Crystal	System	Functional	Remark	Result
a-Ga-Zn-O (cation ratio Ga:Zn = 5:1)	Ga atom (bonded to 4 O; 2.81 Å from the defect) at an O vacancy holding one H (charge +1; as H on metal; the missing O was bonded to 2 Ga and 1 Zn; nearest metals Ga at 1.6 Å, Zn at 2.3 Å, Ga at 2.8 Å, Ga at 2.8 Å and Ga at 3.2 Å)	r2SCAN meta-GGA	such values missed their lab check; a learned potential made the glass	NQCC C_Q for Ga-71 29.1 MHz; EFG tensor asymmetry 0.68
amorphous In-Ga oxide (In:Ga = 1:5)	Ga atom (bonded to 5 O; 3.92 Å from the defect) at interstitial H (charge +1; as a hydroxyl; nearest metals Ga at 2.3 Å, Ga at 2.5 Å, Ga at 2.5 Å, Ga at 2.7 Å and Ga at 3.2 Å)	LAK on r2SCAN geometries	such values missed their lab check; a learned potential made the glass; the sign means little, as η is near 1	NQCC C_Q for Ga-71 -7.7 MHz
a-In-Ga-O (cation ratio In:Ga = 1:1)	Ga atom (neighbours O at 1.82, 1.87, 1.93 and 2.33 Å; H at 1.55 Å; nearest metal Ga at 3.01 Å; 1.55 Å from the defect) at interstitial H (charge -1; as H on metal; nearest metals Ga at 1.5 Å, Ga at 1.7 Å, Ga at 2.9 Å, In at 3.0 Å and In at 3.3 Å)	r2SCAN meta-GGA	such values missed their lab check; a learned potential made the glass; usually not the lowest form at this charge; the sign means little, as η is near 1	NQCC C_Q for Ga-71 -19.0 MHz; EFG tensor asymmetry 0.91
a-InGaZnO (In:Ga:Zn = 3:2:1)	Ga atom (bonded to 5 O; 3.98 Å from the defect) at interstitial H (charge -1; as H on metal; nearest metals In at 1.8 Å, In at 1.9 Å, Ga at 2.9 Å, Ga at 3.0 Å and Ga at 3.1 Å)	r2SCAN meta-GGA	such values missed their lab check; a learned potential made the glass; usually not the lowest form at this charge; includes a lasting rearrangement of the glass	NQCC C_Q for Ga-71 -16.5 MHz; EFG tensor asymmetry 0.23
a-Ga-Zn-O (cation ratio Ga:Zn = 1:1)	Ga atom (with a share of the trapped electrons; neighbours O at 1.94, 1.94 and 1.96 Å; nearest metal Zn at 2.41 Å; 3.87 Å from the defect) at interstitial H (charge -1; as a hydroxyl; nearest metals Zn at 2.4 Å, Ga at 2.5 Å, Ga at 2.6 Å, Zn at 2.6 Å and Ga at 2.9 Å)	r2SCAN meta-GGA	such values missed their lab check; a learned potential made the glass; metals trap two of the electrons	NQCC C_Q for Ga-71 -25.2 MHz; EFG tensor asymmetry 0.72
a-InGaZnO (In:Ga:Zn = 1:4:1)	Ga atom (bonded to 4 O; 2.81 Å from the defect) at an O vacancy holding two H (charge +2; as one H on metal and a hydroxyl; the missing O was bonded to 3 Ga; nearest metals Ga at 1.5 Å, Zn at 2.9 Å, Ga at 3.0 Å, Ga at 3.0 Å and Ga at 3.0 Å)	r2SCAN meta-GGA	such values missed their lab check; a learned potential made the glass; includes a lasting rearrangement of the glass	NQCC C_Q for Ga-71 17.3 MHz; EFG tensor asymmetry 0.70
a-InGaZnO (In:Ga:Zn = 1:1:4)	Ga atom (bonded to 4 O; 3.72 Å from the defect) at an O vacancy holding one H (charge +1; as H on metal; the missing O was bonded to 1 Ga and 2 Zn; nearest metals Ga at 1.8 Å, Zn at 2.1 Å, Zn at 2.8 Å, Zn at 3.2 Å and Zn at 3.3 Å)	LAK on r2SCAN geometries	such values missed their lab check; a learned potential made the glass	NQCC C_Q for Ga-71 19.9 MHz
a-Ga-Zn-O (cation ratio Ga:Zn = 2:1)	Ga atom (bonded to 4 O; 3.73 Å from the defect) at an O vacancy holding two H (charge 0; as two H on metals; the missing O was bonded to 2 Ga and 2 Zn; nearest metals Ga at 2.2 Å, Ga at 2.4 Å, Zn at 2.5 Å, Zn at 2.6 Å and Ga at 3.6 Å)	LAK on r2SCAN geometries	such values missed their lab check; a learned potential made the glass; the sign means little, as η is near 1	NQCC C_Q for Ga-71 18.4 MHz
a-Ga-Zn-O (cation ratio Ga:Zn = 1:5)	Ga atom (bonded to 4 O; 3.60 Å from the defect) at an O vacancy holding two H (charge +2; as one H on metal and a hydroxyl; the missing O was bonded to 2 Ga and 1 Zn; nearest metals Ga at 1.7 Å, Zn at 2.0 Å, Ga at 2.9 Å, Zn at 3.0 Å and Ga at 3.3 Å)	LAK on r2SCAN geometries	such values missed their lab check; a learned potential made the glass	NQCC C_Q for Ga-71 -10.5 MHz
a-InGaZnO (In:Ga:Zn = 10:1:1)	Ga atom (bonded to 4 O; to 5 O without the defect; 2.19 Å from the defect) at an O vacancy with one H 3.3 Å away (charge -1; as H on metal; the missing O was bonded to 2 Ga and 1 Zn; the metals nearest to the vacant site are Ga at 1.6 Å, In at 2.0 Å, Ga at 2.2 Å, Zn at 3.3 Å and In at 3.7 Å)	r2SCAN meta-GGA	such values missed their lab check; a learned potential made the glass; it may ionize in a larger cell; metals trap two of the electrons, and in HSE06 such forms are almost never as stable as charge +1; includes a lasting rearrangement of the glass	NQCC C_Q for Ga-71 -26.6 MHz; EFG tensor asymmetry 0.10
amorphous In-Ga-Zn oxide (In:Ga:Zn = 3:1:1)	Ga atom (bonded to 5 O; to 4 O without the defect; 2.40 Å from the defect) at interstitial H (charge -1; as a hydroxyl; nearest metals Ga at 2.4 Å, Ga at 2.4 Å, In at 3.0 Å, In at 3.0 Å and Zn at 3.3 Å)	r2SCAN meta-GGA	such values missed their lab check; a learned potential made the glass; metals trap two of the electrons, and in HSE06 such forms are almost never as stable as charge +1; includes a lasting rearrangement of the glass	NQCC C_Q for Ga-71 7.9 MHz; EFG tensor asymmetry 0.56
a-InGaZnO (In:Ga:Zn = 1:1:2)	Ga atom (bonded to 4 O at 1.82 to 1.87 Å), defect-free quenched configuration #8	HSE06 on r2SCAN geometries	such values missed their lab check; a learned potential made the glass	NQCC C_Q for Ga-71 -14.5 MHz
a-InGaZnO (In:Ga:Zn = 2:1:2)	Ga atom (bonded to 5 O; to 4 O without the defect; 3.50 Å from the defect) at an O vacancy (charge 0; the missing O was bonded to 1 In, 1 Ga and 1 Zn; nearest metals Ga at 1.6 Å, In at 1.6 Å, Zn at 2.0 Å, In at 3.3 Å and Zn at 3.4 Å)	r2SCAN meta-GGA	such values missed their lab check; a learned potential made the glass	NQCC C_Q for Ga-71 -10.0 MHz; EFG tensor asymmetry 0.26
a-InGaZnO (In:Ga:Zn = 2:3:1)	Ga atom (neighbours O at 1.83, 1.85 and 1.96 Å; H at 1.59 Å; nearest metal Ga at 2.86 Å; 1.59 Å from the defect) at an O vacancy holding two H (charge +2; as one H on metal and a hydroxyl; the missing O was bonded to 1 In and 2 Ga; nearest metals Ga at 1.8 Å, In at 2.2 Å, Ga at 2.5 Å, Ga at 3.4 Å and Ga at 3.8 Å)	LAK on r2SCAN geometries	such values missed their lab check; a learned potential made the glass; the sign means little, as η is near 1	NQCC C_Q for Ga-71 -23.6 MHz; EFG tensor asymmetry 0.97
a-InGaZnO (In:Ga:Zn = 5:1:3)	Ga atom (bonded to 4 O at 1.81 to 1.89 Å) (the lower in coupling of 2 such), defect-free quenched configuration #5	r2SCAN meta-GGA	such values missed their lab check; a learned potential made the glass	NQCC C_Q for Ga-71 -13.2 MHz; EFG tensor asymmetry 0.80
a-InGaZnO (In:Ga:Zn = 1:3:6)	Ga atom (bonded to 4 O; 3.96 Å from the defect) at an O vacancy holding one H (charge -1; as H on metal; the missing O was bonded to 1 Ga and 3 Zn; nearest metals Zn at 1.9 Å, Zn at 2.0 Å, Ga at 2.1 Å, Zn at 2.7 Å and Ga at 2.8 Å)	LAK on r2SCAN geometries	such values missed their lab check; a learned potential made the glass; metals trap two of the electrons, and in HSE06 such forms are almost never as stable as charge +1	NQCC C_Q for Ga-71 21.0 MHz
a-In-Ga-O (cation ratio In:Ga = 1:2)	Ga atom (bonded to 5 O; 3.67 Å from the defect) at an O vacancy holding one H (charge -1; as H on metal; the missing O was bonded to 1 In and 2 Ga; nearest metals Ga at 1.7 Å, Ga at 1.9 Å, In at 2.2 Å, In at 3.2 Å and Ga at 3.5 Å)	r2SCAN meta-GGA	such values missed their lab check; a learned potential made the glass; the structure isn't a minimum in HSE06; metals trap two of the electrons, and in HSE06 such forms are almost never as stable as charge +1	NQCC C_Q for Ga-71 -24.2 MHz; EFG tensor asymmetry 0.57
amorphous form of Ga₂O₃	Ga atom (bonded to 6 O; 3.94 Å from the defect) at interstitial H (charge -1; as H on metal; nearest metals Ga at 1.7 Å, Ga at 1.8 Å, Ga at 2.6 Å, Ga at 2.9 Å and Ga at 3.2 Å)	HSE06 on r2SCAN geometries	such values missed their lab check; a learned potential made the glass; usually not the lowest form at this charge	NQCC C_Q for Ga-71 -21.7 MHz
a-InGaZnO (In:Ga:Zn = 1:2:1)	Ga atom (bonded to 5 O; 2.92 Å from the defect) at interstitial H (charge +1; as a hydroxyl; nearest metals Ga at 2.3 Å, In at 2.6 Å, Ga at 2.8 Å, Ga at 2.8 Å and Ga at 2.9 Å)	LAK on r2SCAN geometries	such values missed their lab check; a learned potential made the glass	NQCC C_Q for Ga-71 -15.5 MHz
a-InGaZnO (In:Ga:Zn = 5:1:6)	Ga atom (bonded to 4 O at 1.81 to 1.89 Å), defect-free quenched configuration #7	r2SCAN meta-GGA	such values missed their lab check; a learned potential made the glass	NQCC C_Q for Ga-71 -16.7 MHz; EFG tensor asymmetry 0.74